{"compound": "wurtzite gallium nitride", "space_group": "P63mc", "system": "(Va_Ga–Mn_Ga) defect complex, charge -3, spin 2, about Cs symmetry, nucleus: Ga with 4 N at 1.87 to 1.97 Å, 3.14 Å from the atom with the most spin, mean of 2 alike", "method": "hybrid DFT (HSE06)", "remark": "may be spin-contaminated", "e²qQ/h for ⁶⁹Ga [MHz]": -22.1, "quadrupolar asymmetry parameter η_Q": 0.34, "Voronoi spin population of the atom [electrons]": 0.016, "net s-electron spin within the atom's projector augmented-wave sphere [electrons]": 0.008, "PAW-sphere p spin population of the atom [electrons]": 0.013, "d-projected spin magnetization within the atom's PAW sphere [electrons]": -0.002}